{"formula": "monoclinic Sc4As2SeS", "sg": "#10", "xc": "r²SCAN", "incompressibility [GPa]": 92}
{"formula": "monoclinic Ca3GaAl3", "sg": "#12", "xc": "r²SCAN", "incompressibility [GPa]": 44}